Simulation summary

## C10H12F2O2S (P21, #4)
r²SCAN+rVV10 shifted to the HSE06 gap results
refractive index n at 25° from [100] (λ = 589 nm): 1.64
refractive index along the b axis at 589 nm: 1.70
n at 589 nm along the indicatrix axis 29° from the crystallographic c axis: 1.83

## K2 Ni1 P2 (Cmcm, #63)
r²SCAN shifted to the HSE06 gap results
real part of the refractive index for E ∥ a at 589 nm: 2.78
refractive index along the b axis at 589 nm: 2.95
nc(589 nm): 4.04

## Al1 F1 O1 (Pnma, #62)
r²SCAN shifted to the HSE06 gap results
real part of the refractive index for E ∥ a at 589 nm: 1.53
refractive index along the b axis at 589 nm: 1.53
nc(589 nm): 1.52

## Cs2ZnTeS (P21/m)
r²SCAN+rVV10 shifted to the HSE06 gap results
n at 589 nm along the indicatrix axis 5° from the crystallographic c axis: 1.98
n(589 nm) nearly ⊥ bc: 2.19
refractive index along the b axis at 589 nm: 2.41